## Ru(CO)4 adsorbed on Ru(0001) precovered with 3.9 CO per nm², 1.02 nm² cell
r2SCAN+rVV10//rev-vdW-DF2 results
remark: the same calculation in rev-vdW-DF2 missed its lab check on clean surfaces; a ligand is bound by another atom than usual; an adsorbed state may be short-lived
adsorption energy (negative if bound): -4.73 eV

## bare W(110), ordered monolayer of the carboxylic acid C12H25NO2 (R-COOH → RCOO* + ½ H2, R = 11-aminoundecyl), 4.04 molecules per nm², 2 per cell
optB88-vdW on rev-vdW-DF2 geometries results
remark: not checked against measurements; noisy by about 0.05 eV
work function of the uncoated surface: 5.07 eV

## hexagonal vanadium aluminum carbide in P6_3/mmc, MAX phase, uniaxial tension along [2-1-10], all other stress components relaxed
r2SCAN results
remark: run without spin, though a magnetic state lies lower at the highest stress
transverse strain (along [0001], at 1% tensile strain): -0.3 %
transverse strain (along [0001], at 2.5% tensile strain): -0.6 %
transverse strain (along [0001], at 5% tensile strain): -1.3 %
transverse strain (along [0001], at 7.5% tensile strain): -1.9 %
transverse strain (along [0001], at 10% tensile strain): -2.6 %
transverse strain (along [0001], at 12.5% tensile strain): -3.4 %

## hydroxylated monoclinic HfO2(001), with 7.6 bridging OH per nm², surface O atom (bonded to H and 2 Hf, and to Zr of the adsorbate; level with the adsorbate-free surface's top heavy atom) beside the adsorbed product of the step O-H* + ZrCp(NMe2)3 → O-Zr(C5H5)(NMe2)2* + HNMe2, coverage 0.95 per nm²
r2SCAN ΔSCF on r2SCAN+rVV10 geometries results
remark: its lab check passed, but had no case like this; the product may have lower forms
core-level O 1s binding energy (from the vacuum level of the adsorbate-free surface, calibrated to one measured line): 537.23 eV
core-level O 1s binding-energy shift (relative to the substrate's own line): 1.93 eV
initial-state part of the O 1s shift (relative to the substrate's own line): 1.08 eV
final-state (screening) part of the O 1s shift (relative to the substrate's own line): 0.85 eV

## otherwise H-saturated Si(110) surface, band of the rock of GeH3 bonded to Ge (mixed with the motion of the slab's own bonds; one mode per cell) at the reacting site after the step Ge2H6(g) → Ge2H5* + H* (at two bonded surface atoms (bare Si and bare Si)), supercell cross-section 1.3 nm²
r2SCAN+rVV10 results
remark: not checked against measurements; the product may have lower forms
infrared intensity (per cell, field normal to the surface): 8.7 km/mol

## reaction CH* → C* + H* on Ni-terminated δ-Ni2Si(100) (axes b < a < c) precovered with 13.4 Si per nm², cell cross-section 1.05 nm^2
rev-vdW-DF2 results
remark: this method missed its lab check on clean surfaces' barriers; the surface itself rearranges
reverse activation barrier from the separately adsorbed products: 1.37 eV

## amorphous indium gallium oxide with an atomic In:Ga ratio of 2:1, O atom (neighbours In at 2.04 Å (which has 6 O), In at 2.09 Å (6 O), In at 2.18 Å (5 O)), sample from quench run 6, no defects, structurally rearranged to lower energy, line broadening of 1 eV, absolute energy scale set by the measured peak of ZnO
LAK with a full core hole on r2SCAN geometries results
remark: such values missed their lab check; a learned potential made the glass
onset of the O K-edge absorption (where the cross-section reaches 0.25 Mb): 531.33 eV
centroid of the O K-edge absorption (over 528 to 548 eV): 538.37 eV
peak energy of the O K-edge absorption (1st of 2 peaks): 533.1 eV
peak energy of the O K-edge absorption (2nd of 2 peaks): 540.2 eV

## AlH(CH3) adsorbed on Al-terminated RuAl(100) precovered with 2.5 Me-amd per nm², 1.61 nm² cell, Me-amd: N,N'-dimethylacetamidinate
RPBE//rev-vdW-DF2 results
remark: the same calculation in rev-vdW-DF2 missed its lab check on clean surfaces; the clean surface's cell may differ in width
change in adsorption energy from the clean surface (positive if weaker): 0.50 eV